[rVV10] V₃CrSe₈ (R3̄m, #166), two-dimensional structure, thickness 1 layer: energy of cleavage = 0.45 J/m²
[r2SCAN+D3(BJ)-ATM] YPSe4 (P-1), sheet, 1 layer: energy of cleavage = 0.23 J/m²
[r2SCAN+D3(BJ)-ATM] ThOI₂ (R3m, #160), two-dimensional structure, N = 4 layers: energy of cleavage = 0.21 J/m²
[r2SCAN+D3(BJ)] ZrSnS₂Se₂ (Cm, #8), two-dimensional structure, N = 2 layers: energy of cleavage = 0.31 J/m²
[r2SCAN+D3(BJ)] CdSbO₂F (P2₁/m, #11), two-dimensional structure, thickness 1 layer: energy of cleavage = 1.12 J/m²
[r2SCAN+rVV10] HfZrS2Te2 (P2/m), sheet, 2 layers: energy of cleavage = 0.31 J/m²
[rVV10] TiP₂O₆F₂ (P3̄, #147), two-dimensional structure, thickness 1 layer: energy of cleavage = 0.24 J/m²
[PET-OMat-S+D3(BJ) (machine-learned potential)] Th₂S₂SeH₂ (R3̄m, #166), two-dimensional structure, thickness 1 layer: energy of cleavage = 0.36 J/m²
[r2SCAN+D3(BJ)] TlCl₂Br (Cm, #8), two-dimensional structure, thickness 1 layer: energy of cleavage = 0.17 J/m²
[rVV10] Hf₅SSe₈Te (Cm, #8), two-dimensional structure, N = 2 layers: energy of cleavage = 0.39 J/m²
[rVV10] MgSn₃O₄ (C2/m, #12), two-dimensional structure, thickness 1 layer: energy of cleavage = 0.43 J/m²
[r2SCAN+rVV10] TaSe2 (P-6m2), sheet, 4 layers: energy of cleavage = 0.40 J/m²